Calculated properties

## gas-phase formation of WH₄Cl and AlH₂Cl from WH₃Cl₂ and AlH₃ via ligand exchange
ωB97X-D3(BJ) results
d(W–H) of the new bond in the first product: 1.70 Å
Mayer bond order of the new W-H bond in the first product: 0.98
q_W (Hirshfeld, product 1): 0.42 e
Al-Cl bond length in the second product (bond formed by the reaction): 2.10 Å
MBO(Al–Cl) for the new bond in the second product: 1.18
Hirshfeld charge of the aluminum atom in the second product: 0.52 e

## product complex of the gas-phase ligand exchange WH2Cp2 + BCl3 → WHCp2Cl + BHCl2, S = 0
ωB97X-D3(BJ) results
W-H bond length (bond that breaks during the reaction): 4.74 Å
W–H Mayer BO (bond cleaved in the reaction): 0.00
B-Cl bond length (bond that breaks during the reaction): 2.00 Å
B–Cl Mayer BO (bond cleaved in the reaction): 0.74
W–Cl distance (bond formed in the reaction): 2.48 Å
Mayer bond order for the tungsten–chlorine bond established in the course of the reaction: 0.58